HSE06 + spin-orbit coupling gives the Si1−xGex (x = 0.21875)–Si1−xSnx (x = 0.09375) heterointerface (substrate: Si0.25Ge0.75(001)) a computed first layer's gap of 0.705 eV.